Computed values

Ti<sub>2</sub>CS [P6<sub>3</sub>/mmc, No. 194] by SCAN -> bulk elastic modulus 192 GPa [experimental value: bulk modulus = 140 GPa (hexagonal MAX phase, polycrystal, 298 K, sound velocities)]